DFT results

amorphous SiO2 with 4.1 OH per nm², carrying the product of O-H* + RuCp2 → O-Ru(C5H5)* + CpH, reaction Ru(C5H5)* + H2 → RuH(C5H5)* + H* (with that H on an atom that held the fragment), lateral cell area: 1.45 nm² by ωB97M-V//r²SCAN+rVV10 (remark: not checked against measurements; one patch of a glass that a learned potential made; the precursor's own reaction is doubtful; the slab has a lower form) -> activation energy E<sub>a</sub> referenced to the adsorbed state 1.03 eV, transition-state level, with the zero of energy at the separated reactants 0.63 eV, reaction energy from the separated reactants to the adsorbed products 0.44 eV
Si(100)-(2×1), with one H on each dimer atom, etch step (*Si)2SiCl2 → the surface without it + SiCl2(g) (SiCl2 leaving; once the site has reacted with 1 HCl), 1.18 nm² cell by RPBE//r²SCAN+rVV10 (remark: r2SCAN+rVV10 missed its lab check on barriers; a spin crossing wasn't calculated; its electronic state is in doubt; the saddle may be that of another motion) -> activation energy E<sub>a</sub> 2.20 eV, reverse barrier from the adsorbed products 0.08 eV